Computed values

Q: What does DFT-r2SCAN give for cleavage through a sheet of Ru on Co sites in the (111) plane of CoSi2 in Fm-3m (fluorite-type structure, 2.05 Ru per nm² or 1 per 4 primitive cells of the plane, neutral cell, cut between atomic planes 1.53 Å apart, with Si outermost on both sides)?
A: The rigid separation energy (at a rigid opening of 0.25 Å) is 0.400 J/m², the rigid separation energy (at a rigid opening of 0.41 Å) is 0.855 J/m², the rigid separation energy (at a rigid opening of 0.45 Å) is 0.971 J/m², the rigid separation energy (at a rigid opening of 0.65 Å) is 1.533 J/m², the rigid separation energy (at a rigid opening of 0.9 Å) is 2.118 J/m² and the rigid separation energy (at a rigid opening of 1.4 Å) is 2.835 J/m².

Q: What does DFT-r2SCAN give for an O atom (bonded to 1 In, 1 Ga and 1 Zn; to 2 In, 1 Ga and 1 Zn without the defect; 2.78 Å from the defect) at interstitial H (charge -1; as H on metal; nearest metals Zn at 1.6 Å, Ga at 1.8 Å, Ga at 2.6 Å, Ga at 3.2 Å and In at 3.2 Å) in amorphous phase of In-Ga-Zn-O with 1:2:1 cation stoichiometry (remark: not checked against measurements; a learned potential made the glass; usually not the lowest form at this charge; includes a lasting rearrangement of the glass; without the cell's charged background, about 0.2 eV higher per unit of positive charge; with the core hole its sign may differ)?
A: The initial-state O 1s binding-energy shift (relative to its element's mean in the defect-free film) is -0.39 eV and the initial-state O 1s binding-energy shift (relative to the same atom without the defect) is -0.25 eV.

Task: estimate the optB88-vdW//rev-vdW-DF2 result for the dissociation of adsorbed AlH into adsorbed Al and H on the Al-terminated Ni$_{2}$Al$_{3}$(10-11) surface (remark: this method puts whole depositions too far uphill).
Answer: reaction energy (each species adsorbed separately) -0.22 eV

Task: estimate the HSE06 at r2SCAN's lattice result for a substitutional Ga impurity at the In site neighboring a substitutional N impurity at the O site in bixbyite In$_{2}$O$_{3}$ (charge 0, C1 symmetry, atom: the defect's N, with 1 Ga, 3 In and 1 O as neighbours).
Answer: single-atom (Einstein) wavenumber (stiffest axis, with all other atoms held) 566 cm-1

Q: What does HSE06-D3(BJ)//r2SCAN+rVV10 give for the reaction O-H* + WF6 → O-WF5* + HF (first ligand exchange) on AlN(10-10), with one OH on each top Al and one H on each top N (0.93 nm² cell) (remark: r2SCAN+rVV10 missed its lab check on barriers)?
A: The transition-state energy (relative to the separated reactants) is -0.98 eV and the reverse barrier (from the adsorbed products) is 0.37 eV.

Q: What does HSE06 on r2SCAN geometries give for an O atom (bonded to 2 In and 1 Ga; to 3 In and 1 Ga without the defect; 3.05 Å from the defect) at an O vacancy (charge +2; the missing O was bonded to 1 In and 2 Ga; nearest metals Ga at 2.1 Å, Ga at 2.2 Å, In at 2.8 Å, In at 3.4 Å and In at 3.5 Å) in amorphous phase of In-Ga-Zn-O with 3:1:1 cation stoichiometry (remark: such values missed their lab check; a learned potential made the glass)?
A: The quadrupole coupling C_Q of ¹⁷O is 4.08 MHz.

Task: estimate the HSE06 on r2SCAN+rVV10 geometries result for a free-standing (110) slab of monoclinic (P21/c) Hf$_{0.5}$Zr$_{0.5}$O$_{2}$ with 8 cation layers (alternating Hf and Zr planes, 1 O adsorbed as peroxide on each surface per 38 Å² cell) (remark: this method missed its lab check; the k-mesh can miss a band edge).
Answer: ionisation energy (from the bulk band edge, face with the higher vacuum level) 7.31 eV and ionisation energy (from the bulk band edge, face with the lower vacuum level) 7.23 eV

Q: What does HSE06 on r2SCAN geometries give for an O atom (bonded to 1 In, 1 Ga and 2 Zn; 2.92 Å from the defect) at an O vacancy holding one H (charge -1; as H on metal; the missing O was bonded to 1 In, 2 Ga and 1 Zn; nearest metals Ga at 1.5 Å, Zn at 1.7 Å, In at 2.4 Å, Ga at 2.5 Å and Ga at 2.9 Å) in a-InGaZnO$_{4}$ (remark: such values missed their lab check; a learned potential made the glass; it may ionize in a larger cell; metals trap two of the electrons, and in HSE06 such forms are almost never as stable as charge +1; the sign means little, as η is near 1)?
A: The quadrupole coupling C_Q of ¹⁷O is -2.29 MHz.